Computed values

- single scandium atom substituted into the rhodium lattice 4.0 Å beneath the (110) face: rev-vdW-DF2 h_Sc above the clean-surface top atomic plane -3.86 Å, shift of Sc from its lattice site 0.10 Å, shortest Sc–Rh distance 2.69 Å, Bader effective charge of Sc 1.44 e, maximum relaxation distance of any host atom 0.09 Å